Computed values

stannite Cu2HgSnTe4, r2SCAN-relaxed structure | r2SCAN+SOC + Boltzmann transport with a constant mean free path (remark: not checked against measurements; without dispersion, so weakly bound layers or chains may lie too far apart; its Fermi surface is small, so slight doping could change this greatly; it has a gap, or nearly one, in some functional, so may be no metal) | relative resistivity change in a transverse magnetic field (orbital effect, averaged over three axes, B times mean free path of 100 T nm) 4.1 % | relative resistivity change in a transverse magnetic field (orbital effect, averaged over three axes, B times mean free path of 1000 T nm) 220 % | orbital magnetoresistance with field parallel to current (average of three axes, B times mean free path = 100 T nm) 0.25 % | orbital magnetoresistance with field parallel to current (average of three axes, B times mean free path = 1000 T nm) 2.8 %
SrPt5 (P6/mmm), r2SCAN-relaxed structure | LAK + Boltzmann transport with a constant mean free path (remark: not checked against measurements) | relative resistivity change in a transverse magnetic field (orbital effect, averaged over three axes, B times mean free path of 100 T nm) 2.5 % | relative resistivity change in a transverse magnetic field (orbital effect, averaged over three axes, B times mean free path of 1000 T nm) 51 % | orbital magnetoresistance with field parallel to current (average of three axes, B times mean free path = 100 T nm) 1.0 % | orbital magnetoresistance with field parallel to current (average of three axes, B times mean free path = 1000 T nm) 12 %